| compound | system | method | remark | result |
|---|---|---|---|---|
| clean W(110) | ordered monolayer of the phosphonic acid C6H7O3P (R-PO(OH)2 → RPO3* + H2, R = phenyl), packing density 3.54 molecules/nm², 1 per supercell | BEEF-vdW on rev-vdW-DF2 geometries | not checked against measurements | per-molecule reaction energy ΔEr (from the uncoated surface and gaseous reactant, ΔEr < 0 favorable) -3.24 eV; work function of the bare surface 5.06 eV |
| clean Cu(100) | ordered monolayer of the thiol C8H18S (R-SH → RS* + ½ H2, R = octyl), packing density 4.51 molecules/nm², 2 per supercell | BEEF-vdW on rev-vdW-DF2 geometries | not checked against measurements; without the metal adatoms that real thiolates bind | per-molecule reaction energy ΔEr (from the uncoated surface and gaseous reactant, ΔEr < 0 favorable) -1.52 eV |
| bare α-Al2O3(0001) | ordered monolayer of the amine C4H11N (R-NH2 → RNH2*, R = butyl), 5.11 molecules per nm², 1 per cell | optB88-vdW on rev-vdW-DF2 geometries | not checked against measurements | per-molecule reaction energy ΔEr (from the uncoated surface and gaseous reactant, ΔEr < 0 favorable) -1.94 eV |
| bare Mo(110) | ordered monolayer of the phosphonic acid C8H19O3P (R-PO(OH)2 → RPO3* + H2, R = octyl), 4.09 molecules per nm², 2 per cell | rev-vdW-DF2 | not checked against measurements | per-molecule reaction energy ΔEr (from the uncoated surface and gaseous reactant, ΔEr < 0 favorable) -3.84 eV; energy change per unit area on reaction of the gas with the uncoated surface (negative if energy is released) -15.7 eV/nm²; work function of the bare surface 4.84 eV |